Simulation summary

Compound  Symmetry  Case  Method  Remark  Result
DyPtPb  F-43m  -  PBEsol+U  not the ground state; doubtful: the cells may be in different spin or electronic states, so their differences needn't come from the stated change  total magnetic moment per atom 1.59 μ_B/atom
Fe<sub>5</sub>Co<sub>5</sub>PtNi  Imm2  -  EAM (force field)  -  min. optical phonon freq. at Γ (imag. as negative) 96.31 cm-1
Cs3MoO8  I-42m  -  BLYP  -  maximum local spin moment 0.566 Bohr magnetons
C<sub>18</sub>H<sub>12</sub>N<sub>4</sub>  P-1  -1.5% biaxial strain in the (001) plane  DD-r²SCANH  -  calculated minimum vertical band gap 3.173 eV
TiNb2Ru4Al  R-3m  +1% biaxial strain in the (0001) plane  DFT-r2SCAN  -  V/N 15.0 Å3/atom
Ge<sub>4</sub>S<sub>2</sub>SeTe  R3m  -  PET-OMat-S (machine-learned potential)  without LO-TO splitting  highest optical phonon frequency at Γ 251 cm-1
Sr<sub>2</sub>RhZn  P2<sub>1</sub>/m  -  DFT-r2SCAN  -  unit-cell parameter a 6.280 Å; unit-cell parameter b 4.315 Å; cell length c 8.889 Å; density ρ 5.037 g/cm3; average nearest-neighbour interatomic distance 2.842 Å; β (conventional cell) 109.9 °
C<sub>7</sub>H<sub>8</sub>S  P2<sub>1</sub>  at 6 GPa  HSE06+D3  -  calculated minimum vertical band gap 4.444 eV
Y<sub>2</sub>ZrCu<sub>6</sub>  P6/mmm  -  PET-OMat-S (machine-learned potential)  -  min. optical phonon freq. at Γ (imag. as negative) 84.99 cm-1
BeZn<sub>2</sub>Te<sub>3</sub>  Cmc2<sub>1</sub>  -  DFT-PBEsol  -  heat of formation -0.37 eV atom⁻¹
Cd2FeHgTe4  Pmm2  +2.25% uniaxial strain along [010]  DFT-HSE06  -  calculated band-gap energy 1.43 eV
MgTi<sub>2</sub>O<sub>4</sub>  Fd-3m  -  PET-OMAD-S (machine-learned potential)  -  V/N 10.7 Å3/atom
NaBa4Ta3O12  Im-3m  -  DFT (LDA)  -  electron band mass 0.78 m_0
Rh<sub>2</sub>Pd<sub>3</sub>  R-3m  -  SG4  -  density of states within about 0.2 eV of the Fermi energy 1.715 states/eV per atom
CsZnP  P-6m2  -0.8% uniaxial strain along [1-100]  DFT-PBEsol  -  calculated minimum vertical band gap 0.801 eV
V<sub>4</sub>CuNi<sub>3</sub>  Fmm2  +1.5% biaxial strain in the (001) plane  DFT-r2SCAN  -  V/N 12.0 Å3/atom